DFT results

Formula; Symmetry; Theory; Theoretical maximum gap around the Fermi energy [eV]; Theoretical electronic gap between occupied and empty levels [eV]
Sr2ZnSi2O7; P-421m; hybrid DFT (HSE06); 5.798; 5.798